{"compound": "amorphous multicomponent oxide with In, Ga and Zn cations in a mole ratio of 1:4:1", "system": "Ga atom (neighbours O at 1.77, 1.83, 1.85 and 2.10 Å; nearest metal Ga at 2.79 Å; 2.94 Å from the defect) at an O vacancy (charge +2; the missing O was bonded to 3 Ga; nearest metals Ga at 2.3 Å, Ga at 2.3 Å, Ga at 2.9 Å, Zn at 3.0 Å and Ga at 3.0 Å)", "method": "HSE06 ΔSCF on r²SCAN geometries", "remark": "not checked against measurements; a learned potential made the glass; includes a lasting rearrangement of the glass; without the cell's charged background, about 0.2 eV higher per unit of positive charge", "core-level Ga 2p binding-energy shift (relative to its element's mean in the defect-free film) [eV]": 0.51}